{"formula": "clean ruthenium (0001) surface", "case": "tetrakis(tert-butoxo)hafnium adsorbed on a full inhibitor layer of butylphosphonic acid (bound by BuPO3H2 → PC4H10O3* + ½ H2; 5.7 per nm²), 1.57 nm² cell", "xc": "transition-state theory on rev-vdW-DF2//r2SCAN+rVV10", "remark": "not checked against measurements; the reference layer relaxed to a lower form; with estimated vibrations", "log10 of the rate constant for non-dissociative desorption in s⁻¹ at 150 °C": 12.9}
{"formula": "α-cristobalite SiO2(101) with 4.9 single silanols per nm²", "case": "bis(ethylcyclopentadienyl)ruthenium adsorbed on a full inhibitor layer of (dimethylamino)trimethylsilane (bound by SiMe3(NMe2) + H* → SiC3H9* + C2H7N; 2.5 per nm²), 1.63 nm² cell", "xc": "transition-state theory on r2SCAN+rVV10", "remark": "not checked against measurements; with estimated vibrations", "log10 of the rate constant for non-dissociative desorption in s⁻¹ at 150 °C": 12.0}
{"formula": "β-Si3N4(0001) with 6.0 OH and 6.0 NH per nm², carrying the product of O-H* + MoO2Br2 → O-MoO2Br* + HBr", "case": "H2 adsorbed, 1.50 nm² cell", "xc": "transition-state theory on r2SCAN+rVV10", "remark": "not checked against measurements; the reference surface relaxed to a lower form; the slab has a lower form", "log10 of the rate constant for non-dissociative desorption in s⁻¹ at 450 °C": 13.1}
{"formula": "clean TiN(100) surface", "case": "tetrakis(dimethylamido)molybdenum adsorbed on a full inhibitor layer of acetylacetone (enol) (bound by Hacac → C5H7O2* + ½ H2; 3.4 per nm²), less one molecule per cell,, 1.78 nm² cell", "xc": "transition-state theory on optB88-vdW//r2SCAN+rVV10", "remark": "not checked against measurements; with estimated vibrations", "log10 of the rate constant for non-dissociative desorption in s⁻¹ at 150 °C": 10.1, "log10 of the rate constant for non-dissociative desorption in s⁻¹ at 250 °C": 11.7, "log10 of the rate constant for non-dissociative desorption in s⁻¹ at 350 °C": 12.8}
{"formula": "clean copper (111) surface", "case": "tetrakis(tert-butoxo)hafnium adsorbed on a full inhibitor layer of 3-hexyne (bound by hexyne → C6H9* + ½ H2; 2.7 per nm²), 1.48 nm² cell", "xc": "transition-state theory on rev-vdW-DF2//r2SCAN+rVV10", "remark": "not checked against measurements; the inhibitors move aside, over an unknown barrier; with estimated vibrations", "log10 of the rate constant for non-dissociative desorption in s⁻¹ at 150 °C": 11.5}